First-principles data

- zinc-blende BP (No. 216), vacant B site (Va<sub>B</sub>), in the growth that favours it most: r²SCAN with HSE06 band edges (remark: further charges may be stable) defect formation energy at mid-gap 3.44 eV
- ilmenite-type CuVO<sub>3</sub> (No. 148), (10-11) slab, O termination above Cu, from the bulk band edges: r2SCAN ionization potential (IP) 5.44 eV
- Al1 Ir3 Y2 (No. 166), (10-11) slab, Y termination above Ir<sub>2</sub>Al: r2SCAN work function Φ 2.19 eV
- Al1 Sr3 Zn3 (No. 12), (001) slab, SrZn termination above Sr: r2SCAN work function Φ 2.74 eV
- Ag1 Ga1 Ge1 S4 (No. 82), vacant S site (Va<sub>S</sub>): DD-RSH-CAM trap level E<sub>t</sub> − E<sub>v</sub> (0/2+) 1.19 eV, trap depth E<sub>c</sub> − E<sub>t</sub> (0/2+) 2.54 eV, trap level E<sub>t</sub> − E<sub>v</sub> (1-/0) 2.54 eV, trap depth E<sub>c</sub> − E<sub>t</sub> (1-/0) 1.19 eV, trap level E<sub>t</sub> − E<sub>v</sub> (2-/1-) 3.03 eV, trap depth E<sub>c</sub> − E<sub>t</sub> (2-/1-) 0.71 eV
- As1 Ca1 (No. 189), Si substitutional on As (Si<sub>As</sub>), site 2e at 0 0 0.29: HSE06 (remark: further charges may be stable) trap level E<sub>t</sub> − E<sub>v</sub> (0/1+) 0.10 eV, trap depth E<sub>c</sub> − E<sub>t</sub> (0/1+) 0.29 eV
- Y3BiO7 (P-1), interstitial H, in equilibrium with the phases into which the crystal would decompose: r²SCAN with HSE06 band edges (remark: further charges may be stable) defect formation energy at mid-gap 0.35 eV
- bixbyite In<sub>2</sub>O<sub>3</sub>, C-W pair (C<sub>O</sub>–W<sub>In</sub>): HSE06 (remark: a level of C_O–W_In may be missing) metastable trap level E<sub>t</sub> − E<sub>v</sub> (3+/4+) 1.13 eV, metastable trap depth E<sub>c</sub> − E<sub>t</sub> (3+/4+) 1.47 eV, metastable trap level E<sub>t</sub> − E<sub>v</sub> (2+/3+) 2.17 eV, metastable trap depth E<sub>c</sub> − E<sub>t</sub> (2+/3+) 0.43 eV, metastable trap level E<sub>t</sub> − E<sub>v</sub> (1+/2+) 1.46 eV, metastable trap depth E<sub>c</sub> − E<sub>t</sub> (1+/2+) 1.15 eV
- B13 C2 Li1 (No. 74), (011) slab, Li termination above 2 B: r2SCAN vertical relaxation of surface lithium (negative towards the centre of the slab) -0.26 Å
- alpha-PbO2-type GeO<sub>2</sub>, Sb substitutional on Ge (Sb<sub>Ge</sub>), in the growth that favours it most: r²SCAN with HSE06 band edges ΔE<sub>f</sub>(q = +1) with the Fermi energy at the VBM -2.32 eV, ΔE<sub>f</sub>(q = 0) with the Fermi energy at the VBM 1.64 eV
- La9AlSn2 (P4/mmm), (101) surface, ending in half a plane of La over LaSn, 2 La and LaAl: r2SCAN direction-averaged surface stress (tensile positive) 1.1 N/m
- wurtzite AlN (P63mc), B on Al's site next to B on Al's site: HSE06 binding energy E<sub>b</sub> for p-type limit, E<sub>F</sub> = E<sub>v</sub> (positive if bound) 0.14 eV, binding energy E<sub>b</sub> for E<sub>F</sub> = E<sub>v</sub> + E<sub>g</sub>/2 (positive if bound) -0.11 eV, binding energy E<sub>b</sub> for neutral pair from neutral constituents (positive if bound) -0.11 eV
- ordered AlSb<sub>0.25</sub>As<sub>0.75</sub> (No. 215), (210) slab, Al termination above 2 As, from the bulk band edges: r²SCAN+rVV10 electron affinity 4.23 eV
- 4H-SiC (No. 186), Si-F pair (Si<sub>C</sub>–F<sub>i</sub>): HSE06 metastable trap level E<sub>t</sub> − E<sub>v</sub> (1-/0) 1.21 eV, metastable trap depth E<sub>c</sub> − E<sub>t</sub> (1-/0) 1.93 eV
- MgZrNi2Bi2 (I-42d), (001) surface, ending in half a plane of Ni over MgZrBi2: r2SCAN computed electronic band gap of the surface 0.12 eV
- Ge1 O4 Sr2 (No. 70), N substitutional on O (N<sub>O</sub>), in the growth that favours it most: r²SCAN with HSE06 band edges defect formation energy at mid-gap 2.64 eV